Simulation summary

* delafossite CuInO2 (R-3m), Cu-site Ti, substituted fraction x = 1/7: AM05 (remark: doubtful: it includes the strain energy of another functional's geometry) substitution energy E_sub -0.81 eV
* strontium iridium gold carbide Sr2IrAuC (P4/mmm), C-site B, substituted fraction x = 1/6: DFT-r2SCAN substitution energy E_sub 0.80 eV
* SbAsS3 (Pnma), S-site Se (2-fold site), substituted fraction x = 1/24: rVV10 substitution energy E_sub 0.27 eV
* Ti2Ru (I4/mmm), Ta substituting for Ti, 1 in 18: DFT-PBEsol substitution energy E_sub 0.10 eV
* yttrium scandium aluminum oxide YSc2AlO6 (R3), Al-site Sn, substituted fraction x = 1/4: AM05 (remark: doubtful: it includes the strain energy of another functional's geometry) substitution energy E_sub 4.67 eV
* tantalum silicide TaSi2 (P3212), Si-site Ir, substituted fraction x = 1/18: DFT-PBEsol substitution energy E_sub 1.26 eV
* ordered Li2S0.5Se0.5 (P4/mmm), S-site N, substituted fraction x = 1/4: SevenNet-0 (machine-learned potential) substitution energy E_sub 3.63 eV
* δ-AuSn, Au-site Ru, substituted fraction x = 1/16: DFT-PBEsol (remark: doubtful) substitution energy E_sub 0.59 eV
* LiCuIn2Se4 (I-42m), Sn substituting for In, 1 in 8: rev-vdW-DF2 (remark: doubtful: it includes the strain energy of another functional's geometry) substitution energy E_sub 0.88 eV
* TaMo3Ge4Si4 (Pm), Si-site Al (next to 3 Ge, 3 Mo, 2 Si and 2 Ta), substituted fraction x = 1/8: DFT-PBEsol substitution energy E_sub 0.80 eV
* Ta3S4 (P63/m), Cl substituting for S (6-fold site), 1 in 16: DFT-r2SCAN substitution energy E_sub 1.37 eV
* A15 Mo3Sn (Pm-3n), Ti substituting for Sn, 1 in 8: MACE-MPA-0 (machine-learned potential) substitution energy E_sub -0.53 eV
* 15R-ZnS (R3m), Bi substituting for Zn (site 4 of 5), 1 in 15: r2SCAN+rVV10 substitution energy E_sub 3.42 eV
* SrGeO3 (Pm-3m), Ta substituting for Sr, 1 in 8: vdW-DF3-opt1 (remark: doubtful: it includes the strain energy of another functional's geometry) substitution energy E_sub 3.19 eV
* ordered Sn0.5Ge0.5Te (Pm), Ge-site In (site 2 of 2), substituted fraction x = 1/8: vdW-DF-cx (remark: doubtful: it includes the strain energy of another functional's geometry) substitution energy E_sub -0.39 eV
* La-Cu-In compound LaCuIn (P31m), In-site Ga, substituted fraction x = 1/9: DFT-r2SCAN substitution energy E_sub 0.11 eV
* orthorhombic MgGeN2, Ge-site Ru, substituted fraction x = 1/8: DFT (LDA) (remark: doubtful: it includes the strain energy of another functional's geometry) substitution energy E_sub 3.70 eV
* laitakarite (Bi4Se3) (R-3m), Bi-site Sc (6-fold site), substituted fraction x = 1/16: r2SCAN+D3(BJ) substitution energy E_sub -3.38 eV
* Mn3GeC (R-3m), Ge-site Sb, substituted fraction x = 1/7: DFT-PBEsol substitution energy E_sub 0.54 eV
* V-Pd-Al compound V2Pd9Al (P4/mmm), vanadium-site W, substituted fraction x = 1/8: SevenNet-0 (machine-learned potential) substitution energy E_sub 0.74 eV
* NaBiZr2O6 (R3), Sn substituting for Bi, 1 in 4: PET-OMat-S (machine-learned potential) substitution energy E_sub 0.35 eV
* h-YInO3, O-site S (site 3 of 4), substituted fraction x = 1/18: SevenNet-0 (machine-learned potential) substitution energy E_sub 3.30 eV
* fluorite-type NiSi2, Ni-site In, substituted fraction x = 1/16: DFT-r2SCAN substitution energy E_sub 5.26 eV
* stannite Cu2ZnSiSe4, Zn-site Ga, substituted fraction x = 1/4: DFT-r2SCAN substitution energy E_sub 1.20 eV